Formula	Space group	System	Theory	Median phonon MFP for thermal transport [nm]	Median v_g (heat carriers) [km s⁻¹]	Median lifetime of heat-carrying phonons [ps]
VO2	P4/ncc	at 300 K	r2SCAN+U	72	3.6	13
Mn1 O4 Ta1	No. 2	T/K = 600	r2SCAN+U	18	2.8	5.4
Cd1 Na1 Sb1	No. 62	T/K = 300	r2SCAN+rVV10	18	1.6	11
Al2 Se2 Te2 Zn1	No. 1	T/K = 300	r2SCAN+rVV10	110	2.1	46